MgRh$_2$Sn (space group P4/mmm) by r2SCAN meta-GGA → principal EFG component V$_{zz}$ at the Mg site -0.68 ×10²¹ V/m², asymmetry parameter of the electric field gradient at Mg 0.00, absolute value of eQV_zz/h at the magnesium nucleus 3.29 MHz, highest nuclear quadrupole resonance frequency of magnesium 0.986 MHz, principal EFG component V$_{zz}$ at the Rh site 2.83 ×10²¹ V/m², asymmetry parameter of the electric field gradient at Rh 0.54
C21H15BrN2S (space group P-1) by r2SCAN+rVV10 → electron band mass 9.00 m0